First-principles data

cubic SZn, (111) plane strained biaxially by +1% / HSE06 / calculated VBM–CBM gap 2.8 eV; vs experimental value: unstrained SZn (sphalerite, F-43m): band gap 3.6 eV (at Γ)
InGaAl2N4 (P3m1) / LDA / calculated VBM–CBM gap 1.1 eV